Computed values

SrPb2S3 (space group #164) | r2SCAN, averaged at 300 K | ⟨mh*⟩: 0.35 m_e
ScMoCrGa (space group #131) | r2SCAN+rVV10, averaged at 300 K | ⟨mh*⟩: 1.16 m_e
Hg5As2I4 (space group #4) | r2SCAN+rVV10, averaged at 300 K | ⟨mh*⟩: 2.50 m_e
AlSbSe3 (space group #36) | r2SCAN+rVV10, averaged at 300 K | ⟨mh*⟩: 1.02 m_e
InSn2Cl5 (space group I4/mcm) | r2SCAN, averaged at 300 K | ⟨mh*⟩: 2.17 m_e
GaSeCl (space group #58) | a calculation of effective masses (r2SCAN on HSE06+D3's structure, without spin-orbit coupling) | ⟨mh*⟩: 2.07 m_e | electron density-of-states effective mass: 0.34 m_e | effective electron mass mn* in the direction of lowest mass: 0.20 m_e | largest principal value of the conduction-band effective mass tensor: 0.55 m_e | energy separation to the next conduction band at the CBM: 0.57 eV | DOS effective mass md* for holes: 3.79 m_e
Ra2AcTaO6 (space group #148) | a calculation of effective masses (r2SCAN on HSE06's structure, without spin-orbit coupling) | ⟨mh*⟩: 1.73 m_e | electron density-of-states effective mass: 2.03 m_e | effective electron mass mn* in the direction of lowest mass: 0.73 m_e | largest principal value of the conduction-band effective mass tensor: 0.73 m_e | energy separation to the next conduction band at the CBM: 1.38 eV | DOS effective mass md* for holes: 8.75 m_e
Sr4PbO5 (space group #87) | r2SCAN, averaged at 300 K | ⟨mh*⟩: 0.62 m_e
CsCa2V3O10 (space group #123) | r2SCAN, averaged at 300 K | ⟨mh*⟩: 3.85 m_e
ZnTiN2 (space group #33) | r2SCAN, averaged at 300 K | ⟨mh*⟩: 1.66 m_e
TlAgS (space group Pnma) | r2SCAN, averaged at 300 K | ⟨mh*⟩: 0.70 m_e
In3PS2 (space group #156) | r2SCAN+rVV10, averaged at 300 K | ⟨mh*⟩: 0.31 m_e
SrZn2As2 (space group #164) | a calculation of effective masses (r2SCAN on HSE06's structure, without spin-orbit coupling) | ⟨mh*⟩: 0.34 m_e | electron density-of-states effective mass: 0.50 m_e | effective electron mass mn* in the direction of lowest mass: 0.11 m_e | largest principal value of the conduction-band effective mass tensor: 12.09 m_e | energy separation to the next conduction band at the CBM: 0.57 eV | DOS effective mass md* for holes: 0.67 m_e
RaBe3O4 (space group #190) | r2SCAN, averaged at 300 K | ⟨mh*⟩: 1.44 m_e
MgAl2Te2S2 (space group R-3m) | r2SCAN, averaged at 300 K | ⟨mh*⟩: 1.07 m_e
2H-SnS2 | a calculation of effective masses (r2SCAN on HSE06+D3's structure, without spin-orbit coupling) | ⟨mh*⟩: 0.80 m_e | electron density-of-states effective mass: 1.50 m_e | effective electron mass mn* in the direction of lowest mass: 0.36 m_e | largest principal value of the conduction-band effective mass tensor: 0.58 m_e | energy separation to the next conduction band at the CBM: 3.39 eV | DOS effective mass md* for holes: 2.92 m_e